Computed values

| Compound | Space group | Case | Theory | Calculated band-gap energy [eV] |
|---|---|---|---|---|
| TiZrPbSrO6 | Pmm2 | [001] axis strained uniaxially by -1.5% | PW91 | 2.28 |
| NbCrN | P4/nmm | +2.4% biaxial strain in the (001) plane, other dimensions held | PBE | 0.00 |